PBEsol predicts that a Ge-on-Si substitution (GeSi) (next to 3 Hf, 4 Pt and 3 Si) in HfPtSi₂ (space group Pmn2₁, orthorhombic) (1 in 16) has a lattice constant a of 4.088 Å, a lattice constant b of 5.702 Å, a lattice constant c of 5.252 Å, a mean distance from the doped site to its 10 nearest neighbours of 2.699 Å and a change in volume per atom of 0.575 %.